Calculated properties

* CaMgZn₂Al₂ (space group P3̄m1, trigonal): GAM (remark: doubtful: it relaxed to a cell whose proportions differ from the given one's by over 8%) mean atomic volume 19 Å^3/atom
* Rb₄CdP₂ (space group R3̄m, rhombohedral): HSE06 θD from the mean sound velocity 149.4 K